Computed values

Formula & Symmetry & Theory & Result \\
\hline
MnF4 & Cmce & r2SCAN+U+rVV10 & principal EFG component V_zz at the Mn site -17.1 ×10²¹ V/m²; (V_xx − V_yy)/V_zz at the Mn site 0.02; absolute value of eQV_zz/h at the manganese nucleus 137 MHz; max. NQR freq. (Mn) 41.0 MHz \\
HfCoBC & P4/nmm & r²SCAN & principal EFG component V_zz at the Hf site -4.42 ×10²¹ V/m²; (V_xx − V_yy)/V_zz at the Hf site 0.00; absolute value of eQV_zz/h at the hafnium nucleus 360 MHz; max. NQR freq. (Hf) 77.2 MHz; principal EFG component V_zz at the Co site 4.11 ×10²¹ V/m²; (V_xx − V_yy)/V_zz at the Co site 0.00 \\
BaPdSnSi2 & I4mm & r²SCAN & principal EFG component V_zz at the Ba site 0.99 ×10²¹ V/m²; (V_xx − V_yy)/V_zz at the Ba site 0.00; absolute value of eQV_zz/h at the barium nucleus 5.63 MHz; max. NQR freq. (Ba) 2.81 MHz; principal EFG component V_zz at the Pd site 1.10 ×10²¹ V/m²; (V_xx − V_yy)/V_zz at the Pd site 0.00 \\
TiMo & Imma & r²SCAN & principal EFG component V_zz at the Ti site -1.41 ×10²¹ V/m²; (V_xx − V_yy)/V_zz at the Ti site 0.13; absolute value of eQV_zz/h at the titanium nucleus 8.44 MHz; max. NQR freq. (Ti) 1.80 MHz; principal EFG component V_zz at the Mo site 3.28 ×10²¹ V/m²; (V_xx − V_yy)/V_zz at the Mo site 0.12 \\
SrZnNi(PO4)2 & P-1 & r2SCAN+U & principal EFG component V_zz at the Sr site -7.09 ×10²¹ V/m²; (V_xx − V_yy)/V_zz at the Sr site 0.86; absolute value of eQV_zz/h at the strontium nucleus 52.3 MHz; max. NQR freq. (Sr) 8.17 MHz; principal EFG component V_zz at the Zn site -6.10 ×10²¹ V/m²; (V_xx − V_yy)/V_zz at the Zn site 0.44 \\
C13H10INO4 & P-1 & r2SCAN+rVV10 & principal EFG component V_zz at the N site -7.09 ×10²¹ V/m²; (V_xx − V_yy)/V_zz at the N site 0.25; absolute value of eQV_zz/h at the nitrogen nucleus 3.50 MHz; max. NQR freq. (N) 2.84 MHz; principal EFG component V_zz at the I site 115 ×10²¹ V/m²; (V_xx − V_yy)/V_zz at the I site 0.15 \\
Ti5Rh6Sn & Immm & r²SCAN & principal EFG component V_zz at the Sn site 3.94 ×10²¹ V/m²; (V_xx − V_yy)/V_zz at the Sn site 0.77 \\
Li7AuN2 & Cmmm & r²SCAN & principal EFG component V_zz at the N site -1.21 ×10²¹ V/m²; (V_xx − V_yy)/V_zz at the N site 0.52; absolute value of eQV_zz/h at the nitrogen nucleus 0.598 MHz; max. NQR freq. (N) 0.526 MHz \\
NaZnZr2F11 & C2/m & r²SCAN & principal EFG component V_zz at the Na site 1.83 ×10²¹ V/m²; (V_xx − V_yy)/V_zz at the Na site 0.12; absolute value of eQV_zz/h at the sodium nucleus 4.60 MHz; max. NQR freq. (Na) 2.30 MHz; principal EFG component V_zz at the Zn site 1.25 ×10²¹ V/m²; (V_xx − V_yy)/V_zz at the Zn site 0.34 \\
SrCa2Ag4 & Immm & r²SCAN & principal EFG component V_zz at the Sr site 1.06 ×10²¹ V/m²; (V_xx − V_yy)/V_zz at the Sr site 0.12; absolute value of eQV_zz/h at the strontium nucleus 7.82 MHz; max. NQR freq. (Sr) 1.30 MHz; principal EFG component V_zz at the Ca site -0.41 ×10²¹ V/m²; (V_xx − V_yy)/V_zz at the Ca site 0.56 \\
Ti2NbGa & Cmcm & r²SCAN & principal EFG component V_zz at the Ti site 2.66 ×10²¹ V/m²; (V_xx − V_yy)/V_zz at the Ti site 0.13; absolute value of eQV_zz/h at the titanium nucleus 15.9 MHz; max. NQR freq. (Ti) 3.40 MHz; principal EFG component V_zz at the Nb site 2.69 ×10²¹ V/m²; (V_xx − V_yy)/V_zz at the Nb site 0.97 \\
Mn8Si & Fmm2 & r²SCAN & principal EFG component V_zz at the Si site -0.61 ×10²¹ V/m²; (V_xx − V_yy)/V_zz at the Si site 0.88 \\